Calculated properties

Formula & Space group & System & experiment & Method & Result \\
\hline
SrCaSeS (21$\bar{3}$4) surface & No. 160 & top layer SrCaSeS, then SrCaSeS, from the bulk band edges & - & HSE06 & conduction band minimum below the vacuum level 2.02 eV \\
D022 tantalum trialuminide (101) surface & No. 139 & top layer Al, then Ta & TaAl3 (phase not stated): work function = 3 eV (1500 K, approximate) & r2SCAN & work function 4.53 eV \\
Nb$_{5}$Cu$_{4}$Si$_{4}$ (001) surface & No. 87 & top layer Nb$_{5}$Cu$_{4}$Si$_{4}$, then Nb$_{5}$Cu$_{4}$Si$_{4}$ & - & r2SCAN & work function 4.34 eV \\
Sr$_{2}$InGa$_{7}$ (001) surface & No. 115 & top layer a half layer of Sr, then Ga and 2 Ga & - & r2SCAN & work function 2.89 eV \\